First-principles data

[DFT-r2SCAN] C in an interstitial site at the Σ5 (310)[001] symmetric tilt grain boundary of fcc Cu, 0 K tensile test normal to the GB at fixed cross section, one C solute per 0.20 nm² of GB, bicrystal model with 40 sites, 3.6 Å smallest width and 12 Å GB spacing, elongation relative to the clean bicrystal, tension positive (remark: not fully relaxed): normal stress σn (ε = 21%) = 10.8 GPa, normal stress σn (ε = 24%) = 10.8 GPa, normal stress σn (ε = 27%) = 10.9 GPa